Task: estimate the optB86b-vdW on r2SCAN geometries result for vacancy-mediated migration of Mn in osmium (P63/mmc) (substitutional on the Os site, paired with V_Os) (remark: not checked against measurements).
Answer: activation energy for migration within the (001) plane 2.73 eV, upper bound on the 3D migration barrier 2.80 eV, energy of the highest solute–vacancy exchange transition state above the lowest-energy solute–vacancy pair 1.68 eV and impurity–vacancy binding energy (positive if attractive) -0.14 eV